r2SCAN meta-GGA gives tetragonal Ni₂Pd₃ in I4/mmm, tetragonal a bulk modulus K of 192 GPa.